{"formula": "Sc4C2F", "sg": "R-3m", "case": "neutral F interstitial, 28-atom cell, from the pure elements", "xc": "SG4", "remark": "doubtful: it includes the strain energy of another functional's geometry", "ΔE_f [eV]": -5.94}
{"formula": "LaY4Bi4Sb", "sg": "Immm", "xc": "GGA-PBEsol", "electronic density of states near the Fermi level (within about 0.4 eV) [states/eV per atom]": 0.189, "mixing enthalpy with respect to Immm La5Bi4Sb and Immm Y5Bi4Sb [meV per atom]": 9.051}
{"formula": "PbCd5S6", "sg": "Pm, #6", "xc": "r²SCAN", "a-axis length [Å]": 7.095, "b [Å]": 4.203, "c [Å]": 10.63}
{"formula": "ordered In0.8Al0.2P0.8Sb0.2", "sg": "Imm2, #44", "xc": "PET-OMat-S (machine-learned potential)", "bulk modulus K [GPa]": 57}
{"formula": "BaRu2O8", "sg": "C2/m, #12", "xc": "HSE", "remark": "doubtful", "computed band gap E_g [eV]": 1.07}
{"formula": "Y3RhPd2Sn3", "sg": "P31m, #157", "case": "Ge_Sn, 1 in 9", "xc": "HSE", "substitution energy [eV]": 0.19}
{"formula": "FrMnBr3", "sg": "P63/mmc, #194", "case": "Mn_i^0, 30-atom cell, from the pure elements", "xc": "HSE", "remark": "not the ground state; doubtful: it includes the strain energy of another functional's geometry", "ΔE_f [eV]": 3.67}
{"formula": "Pb3Sn3SeTe5", "sg": "P2/m, #10", "case": "Al_Pb (next to 6 Te), 1 in 6", "xc": "HSE", "remark": "doubtful: it includes the strain energy of another functional's geometry", "substitution energy [eV]": 0.79}
{"formula": "ordered Cd0.5Zn0.5O", "sg": "Pna21, #33", "xc": "GGA-PBEsol", "formation energy per atom [eV/atom]": -1.24}
{"formula": "TiZr2TaSe8", "sg": "P2/m, #10", "xc": "HSE06+D3(BJ)", "electronic density of states near the Fermi level (within about 0.4 eV) [states/eV per atom]": 0.257}
{"formula": "UNi4Sn", "sg": "F-43m, #216", "case": "Ni_Sn^0, 24-atom cell", "xc": "r²SCAN", "electronic density of states near the Fermi level (within about 0.4 eV) [states/eV per atom]": 1.065, "spin polarization near the Fermi level [%]": 29.84, "maximum atom-resolved spin moment [Bohr magnetons]": 1.317}
{"formula": "TaPt", "sg": "P4/mmm, #123", "xc": "HSE12s", "computed band gap E_g [eV]": 0.00, "measured": "TaPt (phase not stated): band gap = 0 eV (a metal, no gap)"}